DFT results

DD-r²SCAN run on α-Al₂O₃ (space group R3̄c), C dopant on an O site, N↑ − N↓ equivalent to 0 μB at q = +6 and 1 μB at q = +5, higher-lying local minimum at q = +6 (remark: it has rearranged away from the named sites; one charge is never the lowest (negative U); the same atoms are lower as another defect; an unsure charge correction) finished: total mass-weighted distortion ΔQ (+6/+5) = 1.97 amu^½ Å, largest atomic displacement between the +6 and +5 charge states = 0.29 Å
HISS run on ordered Hf₀.₅Zr₀.₅O₂ (space group Pc), vacancy–Sc complex (V_O–Sc_Hf), on the O sublattice with 2 Hf and 1 Zr neighbours, average bond length 2.11 Å, total magnetization 1 μB for q = +2 and 0 μB for q = +1 finished: total mass-weighted distortion ΔQ (+2/+1) = 2.86 amu^½ Å, largest atomic displacement between the +2 and +1 charge states = 0.19 Å
HISS run on hafnon (HfO₄Si), Y dopant on a Hf site, net spin moment: 1 μB for charge 0, 0 μB for charge -1 finished: total mass-weighted distortion ΔQ (0/-1) = 3.70 amu^½ Å, largest atomic displacement between the 0 and -1 charge states = 0.37 Å
HISS run on 2H-AlN, K dopant on an Al site, net spin moment: 1 μB for charge -1, 0 μB for charge -2 finished: total mass-weighted distortion ΔQ (-1/-2) = 1.83 amu^½ Å, largest atomic displacement between the -1 and -2 charge states = 0.19 Å
HISS run on monoclinic GaInO₄Zn (space group P2/m), vacancy–Hf complex (V_Ga–Hf_In), cations ordered, In site, first shell of 6 O with mean distance 2.19 Å, m_tot = 1 μB at q = +1 and 2 μB at q = 0, metastable (not lowest-energy) state at q = +1 (remark: may be a broken-symmetry spin state; one charge is never the lowest (negative U)) finished: total mass-weighted distortion ΔQ (+1/0) = 3.27 amu^½ Å, largest atomic displacement between the +1 and 0 charge states = 0.15 Å
HSE run on diamond cubic Si (space group Fd-3m), As on Si's site next to interstitial Si, net spin 0 μB at charge +3 and 1 μB at charge +2 (remark: one charge is never the lowest (negative U); the pair isn't bound at some charges) finished: total mass-weighted distortion ΔQ (+3/+2) = 2.64 amu^½ Å, largest atomic displacement between the +3 and +2 charge states = 0.44 Å
r²SCAN run on rutile SnO2 (space group P42/mnm), S on O's site, net spin 0 μB at charge +6 and 1 μB at charge +5, in a metastable form at charge +5 (remark: it has rearranged away from the named sites; one charge is never the lowest (negative U); the same atoms are lower as another defect; an unsure charge correction) finished: total mass-weighted distortion ΔQ (+6/+5) = 5.74 amu^½ Å, largest atomic displacement between the +6 and +5 charge states = 0.58 Å
r²SCAN run on bixbyite In₂O₃, vacancy–Sn complex (V_In–Sn_In), 6-fold O-coordinated In site (mean distance 2.18 Å) and 6-fold O-coordinated In site (mean distance 2.19 Å), total magnetic moment 2 μB for q = +2 and 1 μB for q = +1 (remark: one charge would lose its carrier to a band) finished: total mass-weighted distortion ΔQ (+2/+1) = 1.94 amu^½ Å, largest atomic displacement between the +2 and +1 charge states = 0.10 Å
HSE run on 4H-SiC (space group P63mc), Al on Si's site next to a vacancy of Si, on the hexagonal site of Si and the quasi-cubic site of Si, net spin 2 μB at charge -1 and 3 μB at charge -2 (remark: the same atoms are lower as another defect; the spin is unsure; may be a broken-symmetry spin state; the pair isn't bound at some charges) finished: total mass-weighted distortion ΔQ (-1/-2) = 0.64 amu^½ Å, largest atomic displacement between the -1 and -2 charge states = 0.06 Å
HSE run on C (space group Fd-3m), Y on C's site, net spin 0 μB at charge +1 and 1 μB at charge 0 (remark: the spin is unsure; may be a broken-symmetry spin state) finished: total mass-weighted distortion ΔQ (+1/0) = 0.34 amu^½ Å, largest atomic displacement between the +1 and 0 charge states = 0.03 Å
HSE run on interstitial nitrogen near the interface between amorphous HfO₂ and the underlying amorphous InGaZn₄O₇, 0.6 Å into the amorphous HfO2 from interface 2, bonded to 3 O at charge +5, bonded to 1 Hf + 1 In + 1 O + 1 Zn at charge -1 (remark: one site in one model; includes a wider rearrangement of the stack; the defect moves or rebonds away from this site; not converged with the cell's size; its depth differs with its charge; this method missed its lab check; includes rebonding) finished: mass-weighted distortion ΔQ (+2/-1) = 23.3 amu^½ Å
HSE run on Ga on Si's site near the interface of Si3N4 on the polar faces of GaN, 5.6 Å into the amorphous Si3N4 from interface 1, the Ga face, (0001), of GaN against Si3N4, at a site bonded to 4 N (remark: one site in one model; includes a wider rearrangement of the stack; involves a charge at which the stack's own anions bond to each other; its depth differs with its charge; this method missed its lab check; includes rebonding) finished: mass-weighted distortion ΔQ (+1/-1) = 24.1 amu^½ Å
HISS run on monoclinic O₂Zr (space group P2₁/c), C dopant on an O site, 3-fold Zr-coordinated O site, mean distance 2.09 Å, total magnetic moment 2 μB for q = +2 and 1 μB for q = +1, metastable configuration for q = +1 (remark: one charge is never the lowest (negative U); the spin is unsure) finished: total mass-weighted distortion ΔQ (+2/+1) = 2.00 amu^½ Å, largest atomic displacement between the +2 and +1 charge states = 0.12 Å
HSE run on As vacancy near the interface of In₀.₅Al₀.₅As strained in-plane to the In₀.₅Ga₀.₅As(001) lattice, 3.7 Å from interface 1 on the In₀.₅Ga₀.₅As side, at a site with 2 Ga and 2 In nearest neighbours (remark: one site in one model; one charge is only metastable; the defect moves or rebonds away from this site; not converged with the cell's size; this method missed its lab check; includes rebonding) finished: mass-weighted distortion ΔQ (-1/-3) = 12.7 amu^½ Å
r²SCAN run on periclase (MgO), Pt dopant on a Mg site, net spin moment: 0 μB for charge +2, 1 μB for charge +1 finished: total mass-weighted distortion ΔQ (+2/+1) = 1.60 amu^½ Å, largest atomic displacement between the +2 and +1 charge states = 0.23 Å
HISS run on 2H-Se₂W, Cl dopant on a Se site, net spin moment: 0 μB for charge +1, 1 μB for charge 0 finished: total mass-weighted distortion ΔQ (+1/0) = 3.03 amu^½ Å, largest atomic displacement between the +1 and 0 charge states = 0.26 Å
HSE run on interstitially incorporated C close to where the Al₂O₃ film meets the 4H-SiC(0001) substrate, 1.7 Å into the 4H-SiC from interface 2, the C face, (000-1), of 4H-SiC against Al2O3, bonded to 2 C at charge +2, bonded to 2 C + 1 Si at charge -2 (remark: one site in one model; includes a wider rearrangement of the stack; the defect moves or rebonds away from this site; not converged with the cell's size; this method missed its lab check; includes rebonding) finished: mass-weighted distortion ΔQ (+2/0) = 22.3 amu^½ Å
HSE06+D3(BJ) run on near-interfacial H_i defect in the a-HfO₂/single-layer MoS₂ heterostructure, depth of 0.5 Å in amorphous HfO₂ from interface 2, 1 O neighbor(s) in charge state +1, 1 S neighbor(s) in charge state -1 (remark: one site in one model; one charge is only metastable; this method missed its lab check; includes rebonding) finished: mass-weighted distortion ΔQ (+1/-1) = 8.0 amu^½ Å
HSE run on interstitial O near the interface of amorphous Al2O3 on amorphous InGaZn4O7, 6.4 Å into the amorphous InGaZn4O7 from interface 2, bonded to 3 In at charge 0, bonded to 3 In at charge -2 (remark: one site in one model; a metastable level; the glass itself may hold the carrier; the defect moves or rebonds away from this site; its depth differs with its charge; this method missed its lab check; includes rebonding) finished: mass-weighted distortion ΔQ (0/-1) = 19.4 amu^½ Å
r²SCAN run on orthorhombic N₂OSi₂ (space group Cmc2₁), Bi dopant on a Si site, net spin moment: 0 μB for charge -1, 1 μB for charge -2 (remark: it has rearranged away from the named sites; one charge is never the lowest (negative U)) finished: total mass-weighted distortion ΔQ (-1/-2) = 6.23 amu^½ Å, largest atomic displacement between the -1 and -2 charge states = 0.39 Å
HSE run on O_i near the Al₂SiO₅/GaN(0001) interface, 5.4 Å into the GaN from interface 2, the N face, (000-1), of GaN against Al2SiO5, bonded to 4 Ga at charge +2, bonded to 3 Ga at charge -2 (remark: one site in one model; this method missed its lab check; includes rebonding) finished: mass-weighted distortion ΔQ (0/-2) = 9.6 amu^½ Å
DD-r²SCAN run on tetragonal O₃SrTi, Mo dopant on a Ti site, net spin moment: 2 μB for charge 0, 3 μB for charge -1 (remark: depends on the cell's size; may include a distortion of the host itself) finished: total mass-weighted distortion ΔQ (0/-1) = 1.66 amu^½ Å, largest atomic displacement between the 0 and -1 charge states = 0.09 Å
HISS run on β-Ga2O3 (space group C2/m), Ca on Ga's site next to a vacancy of Ga, on the Ga site with 4 O neighbours at a mean 1.84 Å and the Ga site with 6 O neighbours at a mean 2.00 Å, net spin 1 μB at charge -1 and 0 μB at charge -2 (remark: one charge is never the lowest (negative U)) finished: total mass-weighted distortion ΔQ (-1/-2) = 3.62 amu^½ Å, largest atomic displacement between the -1 and -2 charge states = 0.40 Å
HSE run on interstitial Zn near the interface of amorphous SiO₂ on amorphous InGaZnO₄ (model 2), site in a-SiO₂ at 0.7 Å from interface no. 1, coordinated by 4 O in the +2 state and by 4 O in the 0 state (remark: one site in one model; one charge is only metastable; includes a wider rearrangement of the stack; this method missed its lab check; includes rebonding) finished: mass-weighted distortion ΔQ (+2/0) = 22.5 amu^½ Å
HSE run on zinc-blende InP (space group F-43m), Tc on In's site, net spin 2 μB at charge +2 and 1 μB at charge +1 finished: total mass-weighted distortion ΔQ (+2/+1) = 1.44 amu^½ Å, largest atomic displacement between the +2 and +1 charge states = 0.04 Å
r²SCAN run on quartz (O₂Si) (space group P3₂21), Cu–C complex (Cuᵢ–C_O), net spin moment: 2 μB for charge +1, 1 μB for charge 0 (remark: the spin is unsure) finished: total mass-weighted distortion ΔQ (+1/0) = 8.25 amu^½ Å, largest atomic displacement between the +1 and 0 charge states = 0.96 Å
r²SCAN run on β-Si3N4 (space group P63/m), interstitial H next to interstitial H, net spin 1 μB at charge -1 and 0 μB at charge -2, in a metastable form at charge -2 (remark: one charge is never the lowest (negative U); the pair isn't bound at some charges) finished: total mass-weighted distortion ΔQ (-1/-2) = 2.60 amu^½ Å, largest atomic displacement between the -1 and -2 charge states = 0.27 Å
HSE run on H interstitial close to the Si(001)/Si₂N₂O interface, site in a-Si₂N₂O at 0.8 Å from interface no. 1, coordinated by 1 Si in the +1 state and by 1 Si in the -1 state (remark: one site in one model; includes a wider rearrangement of the stack; this method missed its lab check; includes rebonding) finished: mass-weighted distortion ΔQ (0/-1) = 8.8 amu^½ Å
DD-r²SCAN run on zinc-blende AsGa (space group F4̄3m), vacancy–Se complex (V_As–Se_As), net spin moment: 0 μB for charge +2, 1 μB for charge +1 (remark: one charge is never the lowest (negative U); the pair isn't bound at some charges) finished: total mass-weighted distortion ΔQ (+2/+1) = 8.23 amu^½ Å, largest atomic displacement between the +2 and +1 charge states = 0.70 Å
HSE run on wurtzite GaN (space group P6₃mc), H–Sn complex (Hᵢ–Sn_Ga), N↑ − N↓ equivalent to 0 μB at q = +2 and 1 μB at q = +1, higher-lying local minimum at q = +2 (remark: one charge is never the lowest (negative U); the pair isn't bound at some charges) finished: total mass-weighted distortion ΔQ (+2/+1) = 4.47 amu^½ Å, largest atomic displacement between the +2 and +1 charge states = 0.91 Å
DD-r²SCAN run on m-HfO₂, Zr–La complex (Zr_Hf–La_Hf), net spin moment: 3 μB for charge +2, 2 μB for charge +1 finished: total mass-weighted distortion ΔQ (+2/+1) = 3.51 amu^½ Å, largest atomic displacement between the +2 and +1 charge states = 0.15 Å
HSE run on GeO₂/Ge(111) interface with a nearby oxygen vacancy, a-GeO₂ side, 4.7 Å from interface 1, site with 2 Ge nearest neighbors (remark: one site in one model; one charge is only metastable; this method missed its lab check; includes rebonding) finished: mass-weighted distortion ΔQ (+2/+1) = 14.7 amu^½ Å